Calculated properties

| compound | symmetry | case | theory | theoretical energy gap [eV] |
|---|---|---|---|---|
| indium aluminum oxide InAlO₃ | R3c, #161 | biaxially strained by +4.5% in the (0001) plane, cell otherwise fixed | PBE+D3 | 1.67 |